DFT results

Formula  Space group  Case  Theory  Remark  Net spin on all the Ga atoms [electrons]  Net spin on all the In atoms [electrons]  Net spin on all the O atoms [electrons]  Net spin on all the Se atoms [electrons]  Net spin on all the Zn atoms [electrons]
InGaZnO4  P2/m, monoclinic  oxygen-site selenium, Ga and Zn arranged in rows, defect charge +1, total spin 1/2, O position surrounded by 2 Ga and 2 Zn at an average distance of 2.03 Å, approximate point group Cs  r2SCAN on HSE06 geometries  this charge is never the stable one  -0.01  0.00  0.44  0.49  0.07